According to HSE, nitrogen replacing oxygen in cubic indium oxide (charge-neutral, 1 unpaired spin) has a shortest N–In interatomic distance of 2.13 Å, a bond-stretching force constant k between N and its nearest In neighbor of 8.7 eV/Å², a d(N–In) for the 2nd closest In atom of 2.19 Å, a k_stretch(N–In) for the 2nd closest In atom to N of 6.7 eV/Å², a 3rd shortest N–In interatomic distance of 2.19 Å and a spring constant for stretching between nitrogen and the 3rd closest indium atom of 6.2 eV/Å².
According to r²SCAN molecular dynamics, one impact of a neutral 5 eV Ar atom on graphite (0001) substrate (incidence angle 45° from the surface normal, impact parameters 1.90 and 1.47 Å to two top-layer C atoms, slab at 0 K) (remark: the total energy wasn't well conserved; one trajectory, not a mean) has a maximum E_recoil over all C atoms of the slab of 0.32 eV.